Calculated properties

We ran PET-MAD-S 1.6 (machine-learned potential) on AuBr2Cl4Fr2Sc (space group I4/mmm) and found that its incompressibility is 20 GPa.
We ran PET-MAD-S 1.6 (machine-learned potential) on HfZrB4 (space group Pmma) (2 + 2 superlattice) and found that its incompressibility is 193 GPa.
We ran HSE12+SOC on BaPbSe2 (space group P63/mmc) and found that its incompressibility is 44 GPa.
When As6In7N (space group R3m) is calculated with PBEsol, the incompressibility is 59 GPa.
We ran PET-MAD-S 1.6 (machine-learned potential) on Br3Fr2I2Na3 (space group C2/m) and found that its incompressibility is 14 GPa.
When ilmenite-type ZnGeO3 (space group R-3) is calculated with PET-OMAD-S (machine-learned potential), the incompressibility is 180 GPa.
When In4S4SeTe (space group Imm2) is calculated with PET-OMAD-S (machine-learned potential), the incompressibility is 18 GPa.
We ran PET-OMat-S (machine-learned potential) on In2LaRh2Zn (space group Cccm) and found that its incompressibility is 95 GPa.
We ran PBEsol on MgS4W (space group P2/c) and found that its incompressibility is 67 GPa.
We ran SevenNet-0 (machine-learned potential) on AlIn2N4Y (space group Cmmm) and found that its incompressibility is 189 GPa.
We ran PBEsol on BaGaZn (space group P4/nmm) and found that its incompressibility is 27 GPa.
When NbW2RuN4 (space group P3m1) is calculated with PBEsol, the incompressibility is 321 GPa.
We ran PET-OMat-S (machine-learned potential) on AsBr5ClMgRb (space group P1) and found that its incompressibility is 14 GPa.
We ran PET-OMAD-S (machine-learned potential) on Cu3IrY4 (space group Im-3m) and found that its incompressibility is 88 GPa.
We ran PBEsol on CuNiScY (space group F-43m) and found that its incompressibility is 96 GPa.
When Cu4HgLa2Zn3 (space group C222) is calculated with PET-OMat-S (machine-learned potential), the incompressibility is 73 GPa.
We ran Stillinger-Weber (force field) on Cd4HgSSe4 (space group R3m) and found that its incompressibility is 55 GPa.
When HfO8SrV2 (space group C2/m) is calculated with PBEsol, the incompressibility is 56 GPa.
We ran PBEsol on AuCuTi4 (space group P4/mmm) and found that its incompressibility is 142 GPa.
When Pb2GeSi5 (space group P3m1) is calculated with PET-OMat-S (machine-learned potential), the incompressibility is 55 GPa.
We ran HISS on Bi2GeK2Sn (space group P3m1) and found that its incompressibility is 24 GPa.
We ran PBEsol on C2Ge5PbSi6 (space group R3m) and found that its incompressibility is 87 GPa.
When Mn3Pb (space group P6_3/mmc) is calculated with SevenNet-0 (machine-learned potential), the incompressibility is 66 GPa.
When HfReSe2Te2 (space group P-6m2) is calculated with rVV10, the incompressibility is 39 GPa.
We ran PBEsol on CdHg2Te5Zn2 (space group R3m) and found that its incompressibility is 44 GPa.
When FN2Sr2 (space group C2/c) is calculated with PET-MAD-S 1.6 (machine-learned potential), the incompressibility is 52 GPa.
When Hg5S2Se2Te (space group R3m) is calculated with PBEsol, the incompressibility is 51 GPa.
When AuCu3N (space group Pm-3m) is calculated with HSE06, the incompressibility is 156 GPa.
We ran SevenNet-l3i5 (machine-learned potential) on GeIn2SnSr3 (space group Imm2) and found that its incompressibility is 34 GPa.
When Cs2Na2S3SeZr (space group P1) is calculated with PBEsol, the incompressibility is 12 GPa.
We ran optB88-vdW on Br6CsLi2Sb (space group R-3) and found that its incompressibility is 17 GPa.
We ran PET-OMat-S (machine-learned potential) on PtYZr (space group P4/nmm) and found that its incompressibility is 84 GPa.